Computed values

Q: What does r²SCAN give for a pair of substitutional rhodium (replacing copper) and interstitial nitrogen atoms in copper (Fm-3m) (cell with 108 lattice sites, defect–defect distance 4.07 Å, 1 bridging host atom, N 6-fold coordinated to Cu)?
A: The minimum N-Cu distance is 1.91 Å.